Calculations on neutral gallium on the calcium site in orthorhombic Ga4CoCa (No. 51) (24-atom cell) with DFT (r2SCAN) yield a density of states within about 0.4 eV of the Fermi energy of 0.360 states/eV per atom.
Calculations on a (001)-cut slab of BiMnSe2Br (about 13 Å thick, with In for the outermost Bi) with DFT (PBEsol) yield a mean nearest-neighbor separation of 2.617 Å, a thickness d from the bottommost to the topmost atom of 10.86 Å and a distance from a substituted site to the nearest host atom in the film of 2.685 Å.
Calculations on orthorhombic Rh5PtNb2 (No. 42) (close pair) with AM05 (remark: doubtful: the average over energy may be far from the value at the Fermi level itself, and can even change the other way) yield a density of states within about 0.4 eV of the Fermi energy of 0.607 states/eV per atom.
Calculations on a sodium-for-tin substitution in tetragonal TiSn2O4 (No. 135) (1 in 8) with DFT (PBEsol) yield a substitution energy E_sub of -0.33 eV.
Calculations on monoclinic Al5RuCuCo2Pt (No. 8) with PET-OMat-S (machine-learned potential) yield a mean atomic volume of 14.2 Å³/atom.
Calculations on the (110) surface of LiCdBO3 (P-1) (4.4 Å film) with hybrid DFT (HSE06) yield an electron affinity of 2.36 eV.
Calculations on a zinc-for-copper substitution in monoclinic Cu2K3RbAs2 (No. 6) (1 in 8) with PET-OMat-S (machine-learned potential) yield a substitution energy E_sub of 0.12 eV.
With DFT (r2SCAN), we obtain for HfTaGaC (P-3m1) an enthalpy of formation of -0.73 eV atom⁻¹.
With DFT (PBEsol), we obtain for the (11-20) facet of rhombohedral Pd6Ba2GeAs (No. 166) (10.0 Å film) an electron work function of 3.98 eV.
With DFT-LDA, we obtain for a free-standing 2D crystal of hexagonal Co2AsTe2 (No. 194) (1 layer) (remark: doubtful: it includes the strain energy of another functional's geometry) an enthalpy of formation of -0.12 eV atom⁻¹.
With DFT (PBEsol), we obtain for the (11-20) surface of ScSb (P63/mmc) (6.1 Å film) an electron work function of 4.23 eV.
With r2SCAN+D3(BJ)+SOC, we obtain for neutral niobium on the tungsten site (site 2 of 3) in rhombohedral W7Nb (No. 166) (32-atom cell) a density of states within about 0.4 eV of the Fermi energy of 0.366 states/eV per atom.